Computed values

1. InCr2BS6 (C2/m): r2SCAN+rVV10 atomic volume 18.8 Å3/atom
2. wurtzite silver bromide: the relaxation of a second structure type (r2SCAN) change in DFT band gap on transformation to the rock-salt structure -0.27 eV, change in volume ΔV/V_0 upon conversion to the B1 (rock salt) phase -20.5 %